Calculated properties

ordered Na₀.₅Li₀.₅BaNb₂O₆ [I4/mmm] by MS0 => theoretical energy band gap 0.0 eV
Nb₅Pd₂(100) surface [I4/mmm], 8.2 Å thick by r2SCAN meta-GGA => mean distance to the closest neighbouring atom 2.704 Å, vertical distance between the film's topmost and bottommost nuclei 6.570 Å, minimum interatomic distance 2.652 Å
Sr₂Pt₃AuSi₄ [P-4m2], Hg-for-Au substitution (Hg_Au), substitution level 1/4 by r2SCAN meta-GGA => substitution energy 0.9 eV
EuMg₂Sb₂ [P-3m1] by PBEsol+SOC => near-Fermi-level density of states (DOS, window half-width ≈ 0.4 eV) 1.122 states/eV per atom, maximum local spin moment 6.563 μ_B, magnitude of the largest atomic orbital magnetic moment 0.271 μ_B
Ca₂MgZn₄Al₃ [P-4m2], neutral vacancy on the Zn sublattice (V_Zn) (site 2 of 3), 30-atom cell, chemical potentials of the pure elements by BEEF-vdW (remark: doubtful: it includes the strain energy of another functional's geometry) => formation energy 0.6 eV
W₃SeS₄Te [Cm] by vdW-DF => theoretical energy band gap 1.0 eV
MgIrGe [P-62m] by r2SCAN meta-GGA => cell parameter a 6.588 Å, unit-cell parameter c 3.805 Å, density 10.07 g/cm3, mean distance to the closest neighbouring atom 2.570 Å, minimum interatomic distance 2.496 Å
LaCu₄Al₈ [Immm], neutral Al interstitial (Alᵢ), 26-atom cell, chemical potentials of the pure elements by DFT (PBEsol) (remark: doubtful: a label or description may not fit the structure that was computed) => formation energy 2.7 eV
Ta₂GaC MAX phase [P6₃/mmc], Sn-for-Ga substitution (Sn_Ga), substitution level 1/8 by r2SCAN meta-GGA => substitution energy 0.9 eV
In₂Ga₂N₃As(11-20) surface [R3m], 8.9 Å thick by r2SCAN meta-GGA => E_vac − E_VBM 4.8 eV
MgLaPt4Al2 [R-3m], (11-20) surface, 10.7 Å film by r2SCAN meta-GGA => near-Fermi-level density of states (DOS, window half-width ≈ 0.2 eV) 0.393 states/eV per atom
LaPtPdIn [P-6m2] by DFT (PBEsol) => elastic constant C33 137.2 GPa, elastic constant C44 36.14 GPa, Poisson's ratio (Hill) 0.345, longitudinal sound velocity vl (polycrystalline) 3.773 km/s, transverse sound velocity vt of the polycrystalline aggregate 1.836 km/s, Debye temperature from elastic wave velocities 221.4 K